Simulation summary

With r2SCAN+U, we obtain for V3(PO4)2 (Cmce) a B<sub>0</sub> of 153 GPa.
Calculations on KBa2RuNb2O9 (P63/mmc) with r2SCAN meta-GGA yield a B<sub>0</sub> of 163 GPa.
With r2SCAN meta-GGA, we obtain for Cr2Nb3N6 (P63/mcm) a B<sub>0</sub> of 234 GPa.
Calculations on GdIBr (P63mc) with r2SCAN+rVV10 yield a B<sub>0</sub> of 23 GPa.
Calculations on VCaN<sub>2</sub> (R-3m) with DFT (PBEsol) yield a B<sub>0</sub> of 193 GPa.
With r2SCAN+U, we obtain for TiCrO<sub>4</sub> (I4<sub>1</sub>md) a B<sub>0</sub> of 241 GPa.
Calculations on Na<sub>2</sub>S<sub>4</sub>O<sub>6</sub>·2H<sub>2</sub>O (C2) with r2SCAN+rVV10 yield a B<sub>0</sub> of 25 GPa.
With r2SCAN meta-GGA, we obtain for AlNi<sub>6</sub>Si (P4/mmm) a B<sub>0</sub> of 220 GPa.
Calculations on ScLiSi (F-43m) with r2SCAN meta-GGA yield a B<sub>0</sub> of 57 GPa.
With r2SCAN+U, we obtain for V<sub>3</sub>Li<sub>2</sub>O<sub>5</sub> (C2/m) a B<sub>0</sub> of 153 GPa.
With r2SCAN meta-GGA, we obtain for CrLaC<sub>2</sub> (P6<sub>3</sub>/mmc) a B<sub>0</sub> of 123 GPa.
Calculations on Fe<sub>3</sub>MnV<sub>4</sub> (P4/mmm) with r2SCAN meta-GGA yield a B<sub>0</sub> of 126 GPa.
With r2SCAN meta-GGA, we obtain for MnLaSiO<sub>5</sub> (C2/c) a B<sub>0</sub> of 144 GPa.
With DFT (PBEsol), we obtain for Mo<sub>3</sub>VN<sub>4</sub> (P6<sub>3</sub>mc) a B<sub>0</sub> of 364 GPa.
With r2SCAN meta-GGA, we obtain for AlNi<sub>24</sub>Fe<sub>3</sub>Si<sub>4</sub> (Pm-3m) a B<sub>0</sub> of 222 GPa.
Calculations on SbB<sub>2</sub>O<sub>2</sub>F<sub>5</sub> (P-1) with r2SCAN+rVV10 yield a B<sub>0</sub> of 22 GPa.